Simulation summary

Compound & Symmetry & Method & Result \\
\hline
Cs2LiCrCl6 & P-3m1, No. 164 & r²SCAN+rVV10 & largest atomic moment 2.70 μB; magnetisation 0.00 T; lead of parallel spins over the best other order -1 meV per magnetic atom \\
Tl2HfI6 & Fm-3m, No. 225 & DFT (PBE) & density 5.78 g/cm³; energy above competing phases 30 meV/atom; cohesive energy 2.81 eV/atom \\